At the LDA level, AgGaTe2 (silver gallium telluride) (No. 160) shows a density of states within about 0.2 eV of the Fermi level of 0.585 states/eV per atom and a mean Fermi velocity of 6.275 10⁵ m/s.

At the PET-MAD-S 1.6+D3(BJ) (machine-learned potential) level, In2Ga3P5 (C2) shows an energy of formation of -0.4 eV/atom.

At the MACE-MPA-0 (machine-learned potential) level, Ca3PTaO7 (No. 107) (remark: doubtful: it includes the strain energy of another functional's geometry) shows an energy of formation of -2.7 eV/atom.

According to r²SCAN, Ni4SiPd3 (No. 6) (NSP calculation) (remark: doubtful: it includes the strain energy of another functional's geometry) has an energy relative to the ferromagnetic start of 23.38 meV per Ni atom.

According to PBEsol, CoNi4Si10 (No. 166) has a volume of 13 Å³/atom.

According to LDA, MoSTe (No. 164) (+1.6% (0001) biaxial strain) has an energy relative to the unstrained cell of 7.231 meV/atom and a mean in-plane stress, positive in tension of 3.410 GPa.

According to PET-MAD-S 1.6 (machine-learned potential), rock-salt LiCl (Fm-3m) (+1% biaxial strain in the (001) plane) has a lowest optical phonon at the zone centre (negative if imaginary) of 166.3 cm⁻¹.

According to PBE, LaLu2AlO6 (No. 156) has a calculated smallest direct gap of 3.039 eV.